{"compound": "La2O4SeTeY2", "space_group": "Amm2", "method": "PBEsol", "remark": "doubtful", "mean electron effective mass [m_e]": 3.92}